{"formula": "BaAuZn2Ga", "sg": "I4mm", "xc": "MACE-MPA-0 (machine-learned potential)", "volume [Å^3/atom]": 23}
{"formula": "ordered AgAuTe0.5Se0.5", "sg": "Cmm2", "xc": "optB88-vdW", "hole eff. mass (directional harmonic avg.) [m_0]": 0.347, "highest phonon frequency at q = 0 for the cell used in the calculation [cm⁻¹]": 214.6}
{"formula": "BiSeBr (bismuth selenide bromide)", "sg": "P6_3mc", "xc": "LDA", "volume [Å^3/atom]": 29}
{"formula": "RhIn2", "sg": "Fm-3m", "case": "in the AuIn2 lattice", "xc": "BEEF-vdW", "average DOS within approximately ±0.2 eV of the Fermi level [states/eV per atom]": 0.688, "mean Fermi velocity ⟨vF⟩ [10⁵ m/s]": 6.496, "directionally averaged bare plasma frequency [eV]": 5.801, "direction-averaged ρλ [10⁻¹⁶ Ω m²]": 10.79}
{"formula": "KLi2CuO2", "sg": "I4/mmm", "xc": "LAK", "theoretical electronic band gap [eV]": 3.0}
{"formula": "Sn2Te3", "sg": "R-3m", "xc": "SCAN+rVV10", "heat of formation [eV atom⁻¹]": -0.2}
{"formula": "V4WCr", "sg": "P4/mmm", "xc": "SevenNet-0 (machine-learned potential)", "volume [Å^3/atom]": 13}
{"formula": "ordered ScPt2Zn0.5Cd0.5", "sg": "Cmmm", "xc": "PBEsol", "remark": "doubtful: it relaxed to a cell whose proportions differ from the given one's by over 8%", "heat of formation [eV atom⁻¹]": -0.9}
{"formula": "AuCNS", "sg": "R3m", "xc": "HLE17", "effective mass of electrons [m_0]": 0.66}
{"formula": "TaRh7", "sg": "Fm-3m", "xc": "PBEsol", "room-temperature resistivity [micro-ohm cm]": 11}
{"formula": "NbV2C2", "sg": "R-3m", "xc": "PBEsol", "bulk modulus B [GPa]": 247}
{"formula": "CaAlNi4", "sg": "F-43m", "case": "on the lattice of CaMgNi4", "xc": "LDA", "average DOS within approximately ±0.2 eV of the Fermi level [states/eV per atom]": 0.788}
{"formula": "SrMgPdSi2", "sg": "I-4m2", "xc": "r²SCAN+D3(BJ)-ATM", "volume [Å^3/atom]": 20}
{"formula": "LaIrPt", "sg": "Imma", "case": "in the LaIrNi lattice", "xc": "r²SCAN", "EPC constant λ": 0.448, "electron mean free path at 300 K [nm]": 4.297}
{"formula": "HfBr4 (hafnium(IV) bromide)", "sg": "P2/c", "xc": "LDA", "highest phonon frequency at q = 0 for the cell used in the calculation [cm⁻¹]": 261.1}
{"formula": "zinc-blende CdSe", "sg": "F-43m", "case": "+3% uniaxial strain along [110]", "xc": "r²SCAN", "strain energy per atom [meV/atom]": 3.379, "stress along the uniaxial loading direction (positive for tension) [GPa]": 1.249}
{"formula": "MgGeN2 (magnesium germanium nitride)", "sg": "R3m", "case": "under uniaxial strain of -0.5% in the [0001] direction", "xc": "PBEsol", "minimum optical phonon frequency ω_min at the Γ point (imaginary modes negative) [cm⁻¹]": 151.0, "orientation-averaged phonon thermal conductivity at 300 K [W m-1 K-1]": 49.21, "phonon thermal conductivity κph in the plane normal to c at 300 K [W m-1 K-1]": 55.68, "c-axis lattice thermal conductivity at 300 K [W m-1 K-1]": 36.26, "average lattice thermal conductivity of the isotopically pure crystal at 300 K [W m-1 K-1]": 55.53}
{"formula": "Hf4ZnCu", "sg": "P4/mmm", "xc": "SevenNet-0 (machine-learned potential)", "bulk modulus B [GPa]": 106}
{"formula": "Au2Cu3In", "sg": "P-6m2", "case": "in the Au2Ag3In lattice", "xc": "LDA", "remark": "doubtful: a control may not isolate what it is meant to, or may not be quite as described", "average DOS within approximately ±0.2 eV of the Fermi level [states/eV per atom]": 0.301}
{"formula": "Cs2SeI4", "sg": "I4/mmm", "case": "biaxially strained by +3% in the (001) plane", "xc": "WC", "theoretical minimum direct energy gap [eV]": 1.604}
{"formula": "HfPt2Ag", "sg": "P4/mmm", "xc": "PET-OMat-S (machine-learned potential)", "minimum optical phonon frequency ω_min at the Γ point (imaginary modes negative) [cm⁻¹]": 93.01}
{"formula": "ordered CaMnSn0.75Ge0.25", "sg": "I4mm", "xc": "HSE06", "remark": "not the ground state; doubtful", "heat of formation [eV atom⁻¹]": -0.5}
{"formula": "HfCuGa5", "sg": "P4/mmm", "xc": "LDA", "average DOS within approximately ±0.2 eV of the Fermi level [states/eV per atom]": 0.333}
{"formula": "Pb3CdSnS5", "sg": "R3m", "case": "-0.5% uniaxial strain along [0001]", "xc": "HSE06", "minimum optical phonon frequency ω_min at the Γ point (imaginary modes negative) [cm⁻¹]": 24.31}